DFT results

Cd3BeS4 (P-43m) was studied in r2SCANh, where its net magnetic moment μ equals 0.0 μB per atom.
Ra2SiO4 (P3m1) was studied in r2SCAN meta-GGA, where its net magnetic moment μ equals 0.0 μB per atom.
Within r2SCAN meta-GGA, LaMnNi4 (Cccm) (remark: the magnetic order is undecided) is found to have a net magnetic moment μ of 0.8 μB per atom.
CoMn2ReO6 (P1) was studied in r2SCAN+U, where its net magnetic moment μ equals 0.2 μB per atom.
FeVO2F4 (Pc) was studied in GGA-PBE, where its net magnetic moment μ equals 0.0 μB per atom.
Within GGA-PBE, T-YTaO4 (I41/a) is found to have a net magnetic moment μ of 0.0 μB per atom.
MgSnN2 (Pna21) was studied in r2SCAN meta-GGA, where its net magnetic moment μ equals 0.0 μB per atom.
Within r2SCANh, CaSiN2 (P3121) is found to have a net magnetic moment μ of 0.0 μB per atom.